compound  space group  method  result
NbRuAu  Cmcm, orthorhombic  DFT-r2SCAN  elastic constant (C11) 300 GPa; elastic constant (C12) 175 GPa; elastic constant (C13) 162 GPa; elastic constant (C22) 249 GPa; elastic constant (C23) 151 GPa; elastic constant (C33) 348 GPa
PrMoO4Br  P-1, triclinic  DFT-r2SCAN  elastic constant (C24) 5.8 GPa; elastic constant (C25) -1.3 GPa; elastic constant (C26) -4.5 GPa; elastic constant (C34) 9.6 GPa; elastic constant (C35) 3.6 GPa; elastic constant (C36) -7.1 GPa
ZrCuAgAl  F-43m  DFT-r2SCAN  elastic constant (C11) 156 GPa; elastic constant (C12) 120 GPa; elastic constant (C44) 57.1 GPa
BaEr2Te4  Pnma, orthorhombic  r2SCAN+rVV10  elastic constant (C44) 29.7 GPa; elastic constant (C55) 19.7 GPa; elastic constant (C66) 24.5 GPa